Calculated properties

[r2SCAN] ordered In0.5Ga0.5F3 (P-31c): nearest-neighbour Ga–F distance = 1.89 angstrom, nearest-neighbour In–F distance = 2.08 angstrom
[r2SCAN+rVV10] BaBi4O6Br2 (I4/mmm): atomic volume = 19.6 Å³/atom
[r2SCAN] SrMg2In4 (I4/mmm): E_form = -0.29 eV atom⁻¹
[r2SCAN+U shifted to the HSE06 gap] Ba2Fe2As4O11 (I4/mcm): n_o(589 nm) = 2.00, n_c(589 nm) = 1.99
[r2SCAN] Sc2VAuN (P4/mmm): E_form = -1.16 eV atom⁻¹
[r2SCAN] Al8Ge (I4/mmm): real part of the dielectric function at 633 nm = -58, ε″(633 nm) = 34
[r2SCAN + spin-orbit coupling] Na3Ag5F8 (R-3m): valence-band spin splitting Δ_v = 0.00 meV, α (VB spin splitting) = 0.00 eV Å, SOC-induced conduction-band spin splitting = 0.00 meV, linear spin-splitting coefficient of the conduction band = 0.00 eV Å
[r2SCAN] Sc3PdAl2 (P4/mmm): E_form = -0.62 eV atom⁻¹
[r2SCAN] La5Pb3Sb (P63/mcm): wavelength of the dip in R(λ) = 400 nm, dip reflectance = 41 %
[r2SCAN] BaSr2PtO6 (P21/c): elastic constant C11 = 144 GPa, elastic constant C12 = 89.9 GPa, elastic constant C13 = 74.3 GPa, elastic constant C22 = 163 GPa, elastic constant C23 = 51.2 GPa, elastic constant C33 = 125 GPa
[r2SCAN] La5RhZn2 (Pbam): Fermi-level density of states = 1.00 per eV per atom
[r2SCAN] Pd4BiSb (C2/m): free-carrier plasma frequency = 6.13 eV, Fermi-surface rms average of v_F = 8.26 ×10⁵ m/s, ρ·λ = 11.2 ×10⁻¹⁶ Ω m², min. plasma freq. = 5.87 eV, maximum Drude plasma frequency = 6.47 eV, ρ_0λ along the best axis = 9.96 ×10⁻¹⁶ Ω m²